ZnB2C8N8, neutral C-site vacancy (site 2 of 2) in a sheet, periodic cell with 19 atoms | GAM (remark: doubtful) | electron affinity (EA) 5.29 eV
monoclinic SnPb3Se4 (#12), (010)-oriented surface, 4.3 Å thick layer | DFT-PBEsol | electron affinity (EA) 3.36 eV
Pb2CaO2Cl2, Pb-site Sb in a sheet, substitution level 1/10 | DFT-PBEsol (remark: doubtful) | electron affinity (EA) 3.40 eV
rhombohedral ScNaS2 (#166), (11-20)-oriented surface, 3.7 Å thick layer | DFT-PBEsol | electron affinity (EA) 3.08 eV
tetragonal SnCdNaKS4 (#82), (100)-oriented surface, 13.9 Å thick layer | DFT-HSE06 | electron affinity (EA) 3.72 eV
CuAlSe2 (P42/m), (101) surface, 12.5 Å film | DFT-r2SCAN | electron affinity (EA) 3.49 eV
rhombohedral RhNaSe2 (#166), (11-20)-oriented surface, 7.6 Å thick layer | TM | electron affinity (EA) 4.13 eV
HPbOI (Pnma), (010) surface, 10.4 Å film | vdW-DF-C09 | electron affinity (EA) 2.63 eV